Computed values

We ran HSE on F-decorated O vacancy near the interface of amorphous HfO2 on amorphous In2O3 (z = 2.0 Å into amorphous HfO2, with z = 0 at interface 1) (remark: one site in one model; shallow levels aren't counted) and found that its stable defect charge from VBM to CBM of amorphous In2O3 is 1 e.